First-principles data

thorium oxyfluoride (space group P63/mmc)
functional: DFT (r2SCAN)
optical dielectric constant calculated with r2SCAN: 3.63

Mn3Fe3SiAs2 (space group P-62m)
functional: DFT (r2SCAN)
largest local moment: 3.28 Bohr magnetons
magnetisation μ0M: 1.44 T
absolute value of the spin polarization at EF: 30 %
energy advantage of parallel spin alignment over the best alternative arrangement: 95 meV per magnetic atom

Ti3CoBe2Al3 (space group P-62m)
functional: DFT (r2SCAN)
formation energy per atom: -0.41 eV atom⁻¹

Hf2FeSi2 (space group Immm)
functional: DFT (r2SCAN)
crystal density: 9.94 g/cm3
formation energy with respect to competing phases: 9 meV per atom
E_coh per atom: 6.08 eV atom⁻¹
D(EF): 0.45 per eV per atom

NaNiRuO4 (space group P-1)
functional: r2SCAN+U
crystal density: 4.78 g/cm3

ZrTeO4 (space group P2/c)
functional: hybrid DFT (HSE06)
calculated E_gap: 3.70 eV

Y2CoRu3Si4 (space group P-4m2)
functional: DFT (r2SCAN)
formation energy per atom: -0.90 eV atom⁻¹

CsLuBiF7 (space group Imma)
functional: DFT (r2SCAN)
formation energy per atom: -3.39 eV atom⁻¹

W2MoS (space group P4/nmm)
functional: hybrid DFT (HSE06)
calculated E_gap: 0.00 eV

3R-ZrCl2 (space group R3m)
functional: diffusion Monte Carlo on cohesion (with LDA's fixed nodes, against r2SCAN)
DMC correction to the cohesive energy: 0.12 eV atom⁻¹

LiWSe2 (space group P-1)
functional: DFT (r2SCAN)
net magnetization: 0.00 μB per atom

Gd3Mg (space group I4/mmm)
functional: DFT (r2SCAN)
net magnetization: 6.22 μB per atom

Ba3Fe2O7 (space group Cmce)
functional: hybrid DFT (HSE06)
average volume per atom: 14.1 Å^3/atom

potassium bismuthate (space group R-3)
functional: DFT-PBE
crystal density: 5.49 g/cm3
formation energy with respect to competing phases: -59 meV per atom
E_coh per atom: 3.72 eV atom⁻¹

Mn2GeSe4 (space group Pnma)
functional: DFT (r2SCAN)
net magnetization: 0.00 μB per atom

MgCO3 (space group Pmmn)
functional: DFT-PBE
crystal density: 2.77 g/cm3
formation energy with respect to competing phases: 99 meV per atom
E_coh per atom: 5.68 eV atom⁻¹
lab value: MgCO3 (R-3c): cohesive energy 5.648 eV per atom; MgCO3 (magnesite, R-3c): density 3 g/cm³ (specific gravity)

Ba2SrWO6 (space group P21)
functional: DFT (r2SCAN)
net magnetization: 0.00 μB per atom

NiHfS2 (space group P3m1), spin-unpolarized
functional: DFT (r2SCAN)
formation energy per atom: -1.32 eV atom⁻¹

TaAl2B6 (space group P6/mmm), spin-unpolarized
functional: DFT-PBE
calculated E_gap: 0.00 eV

Mn2F7 (space group P-1)
functional: r2SCAN+U
net magnetization: 0.78 μB per atom

tin monosulfide (space group P4/nmm)
functional: rev-vdW-DF2
crystal density: 4.95 g/cm3
lab value: SnS (orthorhombic, Pnma): density 5.22 g/cm³ (298 K)

LuCu3S3 (space group R-3)
functional: DFT-PBE
net magnetization: 0.00 μB per atom

Pd2CuSn (space group I4/mmm)
functional: DFT (r2SCAN)
crystal density: 10.69 g/cm3
formation energy with respect to competing phases: 11 meV per atom
E_coh per atom: 4.22 eV atom⁻¹
D(EF): 0.50 per eV per atom
lab value: Pd2CuSn (cabriite, Pmmm): density 10.73 g/cm³ (X-ray density)

K2PdTe2 (space group Immm)
functional: DFT (r2SCAN)
formation energy per atom: -0.95 eV atom⁻¹